Computed values

Task: estimate the ωB97M-V//ωB97X-D3(BJ) result for gaseous CrBr (name: chromium monobromide).
Answer: change in the cation's energy on relaxing from the neutral's geometry -0.07 eV

Q: What does LAK on r2SCAN geometries give for an O atom (bonded to 1 In, 1 Ga and 1 Zn at 1.86 to 2.15 Å) in a-InGaZnO4 at a low density of 4.75 g/cm³ (defect-free quenched configuration #1) (remark: such values missed their lab check; a learned potential made the glass)?
A: The quadrupole coupling C_Q of ¹⁷O is -2.21 MHz.

Task: estimate the r2SCAN result for WSi2 (space group I4/mmm) (C11b structure, in uniaxial strain normal to (001), lateral lattice held).
Answer: distance between the W-Si neighbours that the load stretches most (at 0% tensile strain) 2.612 Å, distance between the W-Si neighbours that the load stretches most (at 1.2% tensile strain) 2.645 Å, distance between the W-Si neighbours that the load stretches most (at 3% tensile strain) 2.697 Å, distance between the W-Si neighbours that the load stretches most (at 6% tensile strain) 2.787 Å and distance between the W-Si neighbours that the load stretches most (at 9% tensile strain) 2.883 Å

Task: estimate the LDA result for wurtzite-structure AlN containing 16.7 at.% magnesium and 16.7 at.% silicon relative to total cations ((0001) thin film under -2% biaxial strain, one quasirandom Al32Mg8Si8N48 supercell) (remark: the same calculation in r2SCAN+rVV10 missed its lab check).
Answer: optical permittivity perpendicular to c 4.47 and optical permittivity along c 4.74